Li2MnSiO4 [Pmn21], (010) surface, ending in Li2O2 over MnSiO / r2SCAN+U / surface energy: 0.57 J/m²
Ge1 In4 Sb2 Te1 [I-42m, no. 121], (101) slab, top layer half a layer of Te, then In / r2SCAN+rVV10 / surface energy: 0.62 J/m²